Simulation summary

crystal & case & method & remark & result \\
\hline
bare Pt(111) surface & MoO2Cl2 adsorbed on a full inhibitor layer of acetylacetone (enol) (bound by Hacac → C5H7O2* + ½ H2; 2.4 per nm²), less one molecule per cell,, lateral cell area 1.67 nm², under 10 Pa of gas & transition-state theory on r2SCAN+rVV10 & not checked against measurements; with estimated vibrations & log10 of the equilibrium fractional coverage by the intact molecule, ignoring reactions (400 °C) -0.1 \\
pair of neutral He and Re atoms in vacuum & state: lowest found, energy reference: free atoms & scalar-relativistic MP2 & not checked against measurements; lacks spin-orbit coupling, which matters here & interaction energy (1.2 Å apart) 8.742 eV; interaction energy (1.3 Å apart) 6.151 eV; interaction energy (1.4 Å apart) 4.654 eV; interaction energy (1.5 Å apart) 3.438 eV; interaction energy (1.6 Å apart) 2.567 eV; interaction energy (1.8 Å apart) 1.554 eV \\